With PET-OMAD-S (machine-learned potential), we obtain for BeZn2CdSeTe3 (space group Cm) a bulk modulus of 50 GPa. Calculations on ZnLaSn (space group I4/mmm) with PBEsol (remark: doubtful: it relaxed to a cell whose proportions differ from the given one's by over 8%) yield a bulk modulus of 62 GPa. With r²SCAN, we obtain for CsF$_2$H$_4$K$_5$ (space group C2/m) a bulk modulus of 19 GPa. With PET-MAD-S 1.6 (machine-learned potential), we obtain for Ge$_2$Pd$_7$Sn (space group I4/mmm) a bulk modulus of 142 GPa.